Simulation summary

Na3BrI2 (Immm, #71), neutral vacant Na site (site 2 of 2), 30-atom supercell
functional: DFT (r2SCAN)
remark: doubtful: the moment doesn't fit the electron count, so bands are partly filled on this k-mesh
net spin moment of the cell: 0.500 μB
largest spin moment on one atom: 0.077 μB

ordered In0.5Ga0.5N (Cc, #9), neutral vacant In site (site 1 of 2), 32-atom supercell
functional: DFT (PBEsol)
net spin moment of the cell: 2.992 μB
largest spin moment on one atom: 0.512 μB

AsS (P212121, #19), neutral As interstitial, 32-atom supercell
functional: r2SCAN+D3(BJ)
net spin moment of the cell: 1 μB
largest spin moment on one atom: 0.239 μB

reidite (ZrSiO4) (I41/a, #88), Au at the Zr position, site fraction 1/8
functional: DFT (r2SCAN)
net spin moment of the cell: 1 μB
largest spin moment on one atom: 0.405 μB

phenacite-type Ge3N4, Mg at the Ge position, site fraction 1/12
functional: DFT (LDA)
remark: doubtful: the moment doesn't fit the electron count, so bands are partly filled on this k-mesh
net spin moment of the cell: 1.452 μB
largest spin moment on one atom: 0.181 μB

ZrRuIrAl (F-43m, #216), neutral Zr-on-Ru antisite, 32-atom supercell
functional: DFT (PBEsol)
remark: doubtful: the moment doesn't fit the electron count, so bands are partly filled on this k-mesh
net spin moment of the cell: 2.261 μB
largest spin moment on one atom: 0.800 μB

KLaIn2Cl6 (R3, #146), neutral H interstitial defect, 30-atom supercell
functional: DFT (PBEsol)
net spin moment of the cell: 1 μB
largest spin moment on one atom: 0.123 μB

VCdI4, neutral vanadium-on-I antisite (next to 1 Cd and 2 V) in a sheet, 36-atom supercell
functional: DFT (PBEsol)
remark: doubtful
net spin moment of the cell: 16 μB
largest spin moment on one atom: 2.661 μB

stannite Cu2CdSnTe4, Mo at the Cd position, site fraction 1/4
functional: hybrid DFT (HSE06)
remark: doubtful
net spin moment of the cell: 2 μB

Ag3PSe4 (Pmn21, #31), Cr at the Ag position (site 2 of 2), site fraction 1/12
functional: optB88-vdW+U
net spin moment of the cell: 4.95 μB
largest spin moment on one atom: 4.300 μB

VW4CrN6 (P3m1, #156), Cu at the Cr position, site fraction 1/4
functional: hybrid DFT (HSE06)
net spin moment of the cell: 8.84 μB
largest spin moment on one atom: 2.541 μB

OII-HfO2, Cu at the Hf position, site fraction 1/16
functional: TASK
net spin moment of the cell: 2.996 μB
largest spin moment on one atom: 0.879 μB

1T-TiS2, Fe at the Ti position, 25% Fe-doped
functional: PBEsol+SOC
remark: doubtful: the moment doesn't fit the electron count, so bands are partly filled on this k-mesh
net spin moment of the cell: 1.89 μB
largest spin moment on one atom: 1.757 μB
largest orbital moment on one atom, in size: 0.093 μB

SrO4Cl2, neutral vacant Sr site in a sheet, 28-atom supercell
functional: WC
net spin moment of the cell: 2 μB
largest spin moment on one atom: 0.102 μB

Ca2NCl (P63/mmc, #194), neutral vacant Cl site, 32-atom supercell
functional: MS1
net spin moment of the cell: 1 μB
largest spin moment on one atom: 0.016 μB

BaTa2As2O11 (R-3m, #166), Ge at the As position, 25% Ge-doped
functional: DFT (r2SCAN)
net spin moment of the cell: 1 μB

KBaVF6 (P3m1), neutral F vacancy (site 2 of 2), 27-atom cell
functional: optB88-vdW
net spin moment of the cell: 7 μB
largest spin moment on one atom: 2.280 μB

rhombohedral perovskite LaAlO3, Na at the Al position, site fraction 1/8
functional: DFT (r2SCAN)
net spin moment of the cell: 2 μB
largest spin moment on one atom: 0.123 μB

Ga2AlN3 (Cc, #9), neutral vacant Ga site (site 1 of 2), 36-atom supercell
functional: mBEEF
net spin moment of the cell: 3 μB
largest spin moment on one atom: 0.511 μB

NiCu5Al4 (P3m1, #156), Si at the Al position (site 1 of 4), 6.25% Si-doped
functional: DFT (PBEsol)
remark: doubtful
net spin moment of the cell: 0.657 μB

CaFeTeO6 (P312), neutral Ca interstitial, 27-atom cell
functional: LAK
net spin moment of the cell: 14 μB
largest spin moment on one atom: 3.982 μB

chalcopyrite AgAlSe2, Ge at the Al position, site fraction 1/10
functional: optB86b-vdW
net spin moment of the cell: 0.925 μB
largest spin moment on one atom: 0.131 μB

BeTe (F-43m, #216), As at the Be position, site fraction 1/27
functional: BLYP
remark: doubtful
net spin moment of the cell: 0.001 μB
largest spin moment on one atom: 0.000 μB

ZnAl2O4 spinel (Fd-3m), Zr substituting for Zn, 1 in 8
functional: EV93
net spin moment of the cell: 1.921 μB
largest spin moment on one atom: 1.238 μB

Al2B5N7 (R3m, #160), Zn at the B position (site 2 of 5), 20% Zn-doped
functional: r2SCAN+D4
remark: doubtful: the moment doesn't fit the electron count, so bands are partly filled on this k-mesh
net spin moment of the cell: 0.719 μB
largest spin moment on one atom: 0.452 μB

TlCoCl3 (P63/mmc, #194), neutral vacant Co site, 30-atom supercell
functional: DFT (r2SCAN)
net spin moment of the cell: 17 μB
largest spin moment on one atom: 2.772 μB

Mn4FeNi15 (P4/mmm, #123), Co at the Ni position (site 4 of 6), 3.33% Co-doped
functional: BEEF-vdW
remark: doubtful: differences from other cells or methods may come from unequal k-meshes, smearings or other settings
net spin moment of the cell: 48.07 μB

MgSnFeF6 (C2, #5), neutral vacant F site (site 1 of 3), 27-atom supercell
functional: TASK
net spin moment of the cell: 11 μB
largest spin moment on one atom: 3.766 μB

K2BaThS4 (P2/m), Br substituting for S (next to 2 Ba, 3 K and 1 Th), 1 in 16
functional: DD-r2SCANH
remark: doubtful
net spin moment of the cell: 0.000 μB
largest spin moment on one atom: 0.000 μB

SrHF (P4/nmm, #129), O at the F position, site fraction 1/8
functional: DFT (r2SCAN)
net spin moment of the cell: 0.970 μB
largest spin moment on one atom: 0.157 μB

LiH2SeI (Pmma), Sb substituting for Se, 1 in 8
functional: DFT (PBEsol)
net spin moment of the cell: 1 μB

FeSi2 (Cmce, #64), Li at the Si position (site 1 of 2), site fraction 1/16
functional: r2SCAN+rVV10
remark: doubtful: the moment doesn't fit the electron count, so bands are partly filled on this k-mesh
net spin moment of the cell: 2.852 μB
largest spin moment on one atom: 1.560 μB